Calculated properties

compound  symmetry  case  theory  remark  result
Mg2PCl  R3m  -  SCAN  doubtful  hole mass (harmonic mean over directions) 0.462 m_e
ScGaAlN3  I4mm  -3% biaxial strain in the (001) plane  HSE06  -  calculated band gap 1.88 eV